First-principles data

perovskite PbSnO3, stress-free, space group R3c by r2SCAN+rVV10 (remark: not checked against measurements) -> mean bond length of Pb 2.666 Å, shortest bond of Pb 2.598 Å, effective coordination number of Pb 7.7, largest displacement of Pb from its ideal site 0.32 Å, mean bond length of Sn 2.062 Å, shortest bond of Sn 2.041 Å
(100) 180° domain wall in tetragonal Pb0.500Sr0.500TiO3, one random arrangement of 180 sites by r2SCAN+rVV10 -> mean bond length of Pb (inside a domain) 2.801 Å, mean bond length of Sr (inside a domain) 2.767 Å, mean bond length of Ti (inside a domain) 1.970 Å, mean bond length of Pb (at the wall) 2.791 Å, mean bond length of Sr (at the wall) 2.763 Å, mean bond length of Ti (at the wall) 1.967 Å
4H-type PbZrO3, stress-free, space group Cc by r2SCAN+rVV10 (remark: not checked against measurements; the 4H hexagonal cell's phonons weren't tested) -> mean bond length of Pb 2.388 Å, effective coordination number of Pb 3.6, mean bond length of Zr 2.084 Å, effective coordination number of Zr 5.5